DFT results

Task: estimate the rev-vdW-DF2 with HSE06 band edges result for a Cr interstitial (Cr_i) in indium gallium zinc oxide (ZnInGaO4) in R3m, No. 160 (atoms exchanged with reservoirs of the pure elements) (remark: a lower state may be missing; an unsure finite-size correction; the guest may have taken a host atom's site; not checked against measurements).
Answer: formation energy with Fermi level in mid gap -0.78 eV and most stable charge with Fermi level in mid gap 4 e

Q: What does r2SCAN+rVV10 with HSE06 band edges give for a N interstitial (N_i) in alpha-antimony telluride (atoms exchanged with reservoirs of the pure elements) (remark: an unsure finite-size correction; a lower state may be missing; not checked against measurements)?
A: The formation energy with Fermi level in mid gap is 2.10 eV and the most stable charge with Fermi level in mid gap is -1 e.

Task: estimate the rev-vdW-DF2 with HSE06 band edges result for P replacing Mo (P_Mo) in 2H-molybdenum diselenide in P6_3/mmc, No. 194 (atoms exchanged with reservoirs of the pure elements) (remark: not checked against measurements).
Answer: formation energy with Fermi level in mid gap 4.04 eV and most stable charge with Fermi level in mid gap -1 e

Q: What does hybrid DFT (HSE06) give for Al replacing Pb (Al_Pb) in PZT 50/50 (Pb2ZrTiO6) in R3m, No. 160 (Wyckoff site 3a, coordination number 9 with O ligands, mean distance 2.77 Å, each chemical potential equal to the energy per atom of the pure element) (remark: not checked against measurements)?
A: The formation energy with Fermi level in mid gap is -2.61 eV, the most stable charge with Fermi level in mid gap is 1 e, the formation energy with Fermi level at valence band top (charge +1) is -4.58 eV and the formation energy with Fermi level at valence band top (charge 0) is -1.52 eV.

Q: What does rev-vdW-DF2 with HSE06 band edges give for Cr replacing Ga (Cr_Ga) in alpha-gallium oxide (atoms exchanged with reservoirs of the pure elements) (remark: not checked against measurements)?
A: The formation energy with Fermi level in mid gap is -0.33 eV and the most stable charge with Fermi level in mid gap is 1 e.

Task: estimate the r2SCAN+rVV10 with HSE06 band edges result for an erbium substitutional on indium in zinc-blende indium arsenide in F-43m, #216 (chemical potentials referenced to the elemental phases) (remark: the guest's 4f shell is frozen; not checked against measurements).
Answer: formation energy with Fermi level in mid gap -1.22 eV and most stable charge with Fermi level in mid gap 0.00 e

Q: What does hybrid DFT (HSE06) give for Er replacing Mg (Er_Mg) in rock salt magnesium oxide (atoms exchanged with reservoirs of the pure elements) (remark: the guest's 4f shell is frozen; not checked against measurements)?
A: The formation energy with Fermi level in mid gap is -0.40 eV, the most stable charge with Fermi level in mid gap is 1 e and the formation energy with Fermi level at valence band top (charge +1) is -3.67 eV.

Task: estimate the rev-vdW-DF2 with HSE06 band edges result for a H interstitial (H_i) in baddeleyite (zirconia) (atoms exchanged with reservoirs of the pure elements) (remark: a lower state may be missing; not checked against measurements).
Answer: formation energy with Fermi level in mid gap 0.06 eV and most stable charge with Fermi level in mid gap 1 e